Relaxed structures from a DFT study of a free-standing (010) film of 6 cation layers cut from polar orthorhombic (Pca21) ZrO2; polar axis c, with 1 × (3 O replaced by 2 N) on each face per 27 Å² cell

They can include metastable forms, forms that only their symmetry keeps from distorting, and reference structures, such as a clean host or a free molecule. Many lattices were held, and may come from another functional. Learned potentials proposed many of the starting structures, and made any amorphous part.

A film (4 N, 18 O and 12 Zr atoms), relaxed in r2SCAN+rVV10:
34
Lattice="5.0847 0 0 0 5.2732 0 0 0 28.6" pbc="T T F"
O 2.466 1.359 6.987
Zr 1.404 0.24 8.306
Zr 3.556 2.455 8.307
O 5.075 3.893 8.917
N 2.536 4.036 9.008
O 5.008 1.32 9.29
N 2.474 1.352 9.628
Zr 1.193 2.867 10.426
Zr 3.769 5.107 10.476
O 3.101 3.362 11.448
O 0.586 4.661 11.377
O 0.534 1.975 12.15
O 3.123 0.689 12.237
Zr 1.232 0.204 13.158
Zr 3.762 2.481 13.166
O 5.037 3.916 14.105
O 2.496 4.053 14.13
O 5.043 1.277 14.533
O 2.495 1.413 14.562
Zr 1.222 2.837 15.507
Zr 3.773 5.117 15.494
O 0.572 4.644 16.441
O 3.123 3.348 16.481
O 0.617 2.003 17.238
O 3.111 0.687 17.286
Zr 1.245 0.171 18.184
Zr 3.678 2.442 18.245
O 4.992 3.943 18.993
N 2.45 3.944 19.338
N 5.046 1.246 19.572
O 2.515 1.363 19.893
Zr 1.041 2.81 20.332
Zr 3.87 5.053 20.343
O 4.989 3.914 21.613

A film (4 N, 18 O and 12 Zr atoms), relaxed in r2SCAN+rVV10:
34
Lattice="5.0847 0 0 0 5.2732 0 0 0 28.6" pbc="T T F"
O 4.998 1.25 7.018
Zr 1.051 0.148 8.297
Zr 3.88 2.389 8.289
O 2.525 3.971 8.735
N 5.057 3.856 9.059
N 2.46 1.278 9.292
O 5.003 1.278 9.639
Zr 1.256 2.778 10.447
Zr 3.69 5.047 10.385
O 3.123 3.292 11.341
O 0.625 4.607 11.399
O 3.129 0.679 12.15
O 0.59 1.977 12.191
Zr 1.237 0.164 13.128
Zr 3.784 2.445 13.133
O 5.043 3.879 14.094
O 2.519 4.014 14.073
O 5.043 1.242 14.505
O 2.519 1.377 14.527
Zr 1.237 2.8 15.471
Zr 3.784 5.082 15.467
O 3.129 3.316 16.45
O 0.59 4.613 16.409
O 0.625 1.971 17.201
O 3.123 0.655 17.259
Zr 1.256 0.141 18.153
Zr 3.69 2.41 18.215
O 5.003 3.914 18.961
N 2.46 3.914 19.307
N 5.057 1.219 19.54
O 2.526 1.334 19.865
Zr 1.051 2.784 20.303
Zr 3.88 5.026 20.311
O 4.998 3.887 21.582

A film (4 N, 18 O and 12 Zr atoms), relaxed in r2SCAN+rVV10:
34
Lattice="5.0847 0 0 0 5.2732 0 0 0 28.7" pbc="T T F"
O 2.468 1.316 7.008
Zr 1.407 0.198 8.327
Zr 3.557 2.413 8.326
O 5.078 3.852 8.934
N 2.541 3.997 9.03
O 5.01 1.28 9.308
N 2.475 1.313 9.65
Zr 1.193 2.828 10.444
Zr 3.772 5.074 10.499
O 0.588 4.623 11.394
O 3.094 3.328 11.471
O 0.524 1.935 12.162
O 3.134 0.647 12.263
Zr 1.233 0.178 13.174
Zr 3.764 2.467 13.186
O 5.05 3.881 14.122
O 2.477 4.027 14.165
O 2.484 1.416 14.541
O 5.057 1.268 14.583
Zr 3.769 5.126 15.497
Zr 1.221 2.817 15.557
O 3.081 3.35 16.493
O 0.558 4.588 16.488
O 3.14 0.754 17.157
O 0.565 1.988 17.426
Zr 1.331 0.168 18.208
Zr 3.791 2.609 18.226
O 2.581 4.064 19.071
N 0.013 4.172 19.42
N 2.56 1.466 19.573
Zr 3.706 0.007 20.548
Zr 1.388 2.956 20.5
O 5.071 1.506 20.87
O 2.514 4.114 21.692
